DFT results

formula & symmetry & method & energy relative to the composition-weighted average of Ba4As2S and Ba4As2Se in their Fd-3m forms [meV/atom] \\
\hline
Ba8As4SeS & F-43m & hybrid DFT (HSE06) & 0.845 \\